DFT results

According to DFT-r2SCAN, AsO8PTl6 [P3] has a hole effective mass (harmonic mean over directions) of 1.306 m0 and a mixing energy relative to Tl3PO4 and Tl3AsO4 in the P63 structure of 0.148 meV per atom.

At the DFT-r2SCAN level, Cd2SSe4TeZn4 [Cm] shows a hole effective mass (harmonic mean over directions) of 0.285 m0 and a mixing energy relative to Cd2Zn4STe5 and Cd2Zn4SSe5 in the Cm structure of 11.32 meV per atom.